Calculated properties

At the r2SCAN-D4//ωB97X-D3(BJ) level, the SO2Br⁺ (rearranged) + Br + 2e⁻ channel in the electron ionization of gas-phase SO2Br2 (remark: not checked against measurements) shows a 0 K thermochemical threshold energy of 11.91 eV.
At the B2GP-PLYP-D3(BJ)//ωB97X-D3(BJ) level, the gas-phase EI fragmentation of (NbCl5)2 giving [NbCl5]⁺ + NbCl5 + 2e⁻ (remark: not checked against measurements) shows a 0 K thermochemical threshold energy of 11.01 eV.
At the ωB97M-V//ωB97X-D3(BJ) level, the electron-impact fragmentation of SiH2(OH) gas into the cation SiH(OH)⁺ and the atomic anion H⁻ (remark: not checked against measurements) shows a 0 K thermochemical threshold energy of 10.17 eV.
At the B2GP-PLYP-D3(BJ)//ωB97X-D3(BJ) level, the gas-phase dissociative electron attachment e⁻ + SiMe3(OtBu) → SiMe3 + OtBu⁻ (remark: not checked against measurements) shows a 0 K thermochemical threshold energy of 3.26 eV.